First-principles data

We ran PBEsol on SnGeSeTe (space group Pmm2) (-0.75% biaxial strain in the (001) plane) and found that its d_max from Te to its first coordination shell is 3.107 Å and its relative change in the (001) interplanar spacing is 0.610 %.
When PdPTe (space group Cm) (+1% uniaxial strain along [100]) is calculated with LDA, the d_max from Te to its first coordination shell is 2.772 Å and the ⟨ε_⊥⟩ is -0.397 %.
When ordered CdSe0.25Te0.75 (space group Pmm2, #25) is calculated with r2SCAN, the d_max from Te to its first coordination shell is 2.847 Å.
When ordered Sn0.5Ge0.5Te (space group Pmn21, #31) ((010) in-plane biaxial strain of -0.8%) is calculated with rVV10, the d_max from Te to its first coordination shell is 3.038 Å and the relative change in the (010) interplanar spacing is 0.310 %.
When TiSiTe2 (space group Pmm2, #25) (at p = 1.5 GPa) is calculated with rev-vdW-DF2, the d_max from Te to its first coordination shell is 3.040 Å and the relative volume change is -3.868 %.
When ordered Sb2S0.5Te2.5 (space group Pm, #6) ([001] axis strained uniaxially by +3%) is calculated with PBE+D3(BJ), the d_max from Te to its first coordination shell is 3.204 Å.
When Zn4Te2SSe (space group Amm2) (at 4 GPa) is calculated with PBEsol, the d_max from Te to its first coordination shell is 2.561 Å and the relative volume change is -5.699 %.
When MnTe (space group Cmc21, #36) is calculated with PBEsol, the d_max from Te to its first coordination shell is 2.666 Å.
We ran PBE on CrZn2Te3 (space group Imm2, #44) (at p = 6 GPa) and found that its d_max from Te to its first coordination shell is 2.621 Å and its relative volume change is -10.49 %.
We ran PBEsol on Ge2Sb2Te5 (space group Cm) (-2.4% uniaxial strain along [001]) and found that its d_max from Te to its first coordination shell is 3.193 Å and its ⟨ε_⊥⟩ is 0.411 %.
When ZrTe5 (space group Cmcm, #63) ([100] axis strained uniaxially by +2%) is calculated with PBE+D3(BJ), the d_max from Te to its first coordination shell is 3.505 Å and the ⟨ε_⊥⟩ is -0.376 %.
We ran r2SCAN on Cd2HgSTe2 (space group Imm2, #44) ([001] axis strained uniaxially by -1.6%) and found that its d_max from Te to its first coordination shell is 2.820 Å and its ⟨ε_⊥⟩ is 0.649 %.